Calculated properties

DD-PBE0 predicts that interstitial H in amorphous In-Sn-Zn-O with an In:Sn:Zn atomic ratio of 1:1:1 (remark: a learned potential made the glass; not checked against measurements; some of its traps are shallow in r2SCAN, and may ionise in a larger cell) has a spread (σ) between samples of the ε(+1/-1) level, each charge at its own most stable site of 0.22 eV.